Simulation summary

When ordered W₀.₅Mo₀.₅O₃ [P2₁/c] is calculated with r²SCAN+U, the magnetization M is 0.00 Bohr magnetons per atom.